DFT results

[DFT (PBEsol)] AuCr₄GeC₂ in P6̄m2, (112̄0) surface plane, 5.8 Å film: DOS within ~0.2 eV of EF = 0.888 states/eV per atom, spin polarisation near the Fermi level = 9.54 %, maximum site-projected spin moment = 1.977 μB
[HISS] Cu₃Ag₇ in P4/mmm, (101) surface plane, 8.5 Å film: DOS within ~0.2 eV of EF = 0.252 states/eV per atom
[DFT (r2SCAN)] Al₅Co₄V in P4/mmm, (110) surface plane, 5.9 Å film (remark: doubtful): DOS within ~0.2 eV of EF = 0.389 states/eV per atom, spin polarisation near the Fermi level = 10.96 %, maximum site-projected spin moment = 1.914 μB
[DFT (r2SCAN)] V₃C in Pnma, (010) surface plane, 13.1 Å film: DOS within ~0.2 eV of EF = 0.869 states/eV per atom
[DFT (r2SCAN)] Rh₅V in Cmmm, (010) surface plane, 5.6 Å film: DOS within ~0.2 eV of EF = 0.927 states/eV per atom
[r2SCAN+rVV10] NbTi₄N₄ in I4/m, (100) surface plane, 10.0 Å film: DOS within ~0.2 eV of EF = 0.527 states/eV per atom
[DFT (r2SCAN)] NiRh in I4₁/amd, (100) surface plane, 9.0 Å film (remark: doubtful: a missing or small moment may come from starting with too little spin, or none): DOS within ~0.2 eV of EF = 1.778 states/eV per atom
[DFT (r2SCAN)] Cu₃GeO₄ in Pmn2₁, (110) surface plane, 8.3 Å film (remark: doubtful: the average over energy may be far from the value at the Fermi level itself, and can even change the other way): DOS within ~0.2 eV of EF = 0.234 states/eV per atom
[hybrid DFT (HSE06)] SnPd₂Ti, slab model of the (100) surface, about 8 Å thick ({110} on the underlying tetragonal axes), with Ni for the outermost Pd: DOS within ~0.2 eV of EF = 0.370 states/eV per atom, spin polarisation near the Fermi level = 27.55 %, maximum site-projected spin moment = 1.458 μB
[SOGGA] MgYAl in P63/mmc: DOS within ~0.2 eV of EF = 0.331 states/eV per atom
[DFT (LDA)] RuMgAs in P6̄2m: DOS within ~0.2 eV of EF = 0.409 states/eV per atom
[rev-vdW-DF2] IrSr₂, slab model of the (110) surface, about 8 Å thick: DOS within ~0.2 eV of EF = 0.873 states/eV per atom
[HISS] MoV₁₀ in C2/m, (001) surface plane, 16.8 Å film: DOS within ~0.2 eV of EF = 0.943 states/eV per atom
[DFT (LDA)] NiSrGe₂ in R3̄m, (112̄0) surface plane, 4.0 Å film: DOS within ~0.2 eV of EF = 0.765 states/eV per atom
[DFT (PBEsol)] Pd₄Te in P4̄2₁c, (101) surface plane, 7.9 Å film: DOS within ~0.2 eV of EF = 0.779 states/eV per atom
[DFT (r2SCAN)] Ir2PtGe4 in C2/m, (001) surface, 16.9 Å film: DOS within ~0.2 eV of EF = 0.397 states/eV per atom
[DFT (LDA)] NiCuMg₂Ge₂, slab model of the (010) surface, about 12 Å thick ({001} on the underlying tetragonal axes), with Cd for the outermost Mg: DOS within ~0.2 eV of EF = 0.508 states/eV per atom
[DFT (PBEsol)] Mn₂CaNP in Cmcm: DOS within ~0.2 eV of EF = 0.657 states/eV per atom, spin polarisation near the Fermi level = -18.47 %, isotropic shear modulus μ (Hill approximation) = 86.97 GPa, VRH Young's modulus = 223.5 GPa, maximum site-projected spin moment = 0.863 μB, isotropic Poisson ratio (VRH) = 0.285
[DFT (r2SCAN)] Ba2SrZn, (110) film, about 8 Å thick: DOS within ~0.2 eV of EF = 1.234 states/eV per atom
[DFT (r2SCAN)] ScPdCuSn in F-43m, (110) surface, 4.5 Å film: DOS within ~0.2 eV of EF = 0.548 states/eV per atom
[DFT (r2SCAN)] VCuAl in P4/nmm, (100) surface, 7.6 Å film: DOS within ~0.2 eV of EF = 0.577 states/eV per atom
[DFT (PBEsol)] ordered Hf₁.₅Zr₀.₅Pd in P4mm, (110) surface plane, 9.3 Å film: DOS within ~0.2 eV of EF = 0.946 states/eV per atom
[DFT (LDA)] Al₃Co₂Ti in P4/mmm, (110) surface plane, 6.0 Å film: DOS within ~0.2 eV of EF = 0.936 states/eV per atom
[DFT (PBEsol)] Ag4SbSe4 in C2/m, (110) surface, 14.7 Å film: DOS within ~0.2 eV of EF = 0.349 states/eV per atom
[DFT (PBEsol)] Zr₂Mn₂CGe₂ in I4/mmm, (100) surface plane, 9.5 Å film: DOS within ~0.2 eV of EF = 0.701 states/eV per atom, spin polarisation near the Fermi level = -10.89 %, maximum site-projected spin moment = 1.830 μB
[TASK] GdB₂ in P6/mmm: DOS within ~0.2 eV of EF = 0.327 states/eV per atom, average electron speed at the Fermi level = 5.481 10⁵ m/s, spin polarisation near the Fermi level = -37.97 %, maximum site-projected spin moment = 6.953 μB
[hybrid DFT (HSE06)] CoNi2Al2, (001) film, about 7 Å thick (on the ordered crystal's own axes), with Pt for the outermost Ni: DOS within ~0.2 eV of EF = 0.223 states/eV per atom
[MGGAC] CrRu3 in P63/mmc, (0001) surface, 8.4 Å film: DOS within ~0.2 eV of EF = 1.061 states/eV per atom
[DFT (LDA)] Nb2IrPd in P4/mmm, (110) surface, 4.0 Å film (remark: doubtful): DOS within ~0.2 eV of EF = 1.262 states/eV per atom
[r2SCAN+SOC] RhMo₂V₃ in P4/mmm: DOS within ~0.2 eV of EF = 0.755 states/eV per atom
[DFT (PBEsol)] Pt₃Fe in P6₃/mmc: DOS within ~0.2 eV of EF = 1.035 states/eV per atom, spin polarisation near the Fermi level = -21.05 %, maximum site-projected spin moment = 3.200 μB; vs lab value: Pt3Fe (phase not stated): ordered moment = 3.3 μB (for Fe)
[DFT (PBEsol)] Ga₆AuRu₅ in Immm, (001) surface plane, 6.4 Å film (remark: doubtful): DOS within ~0.2 eV of EF = 0.949 states/eV per atom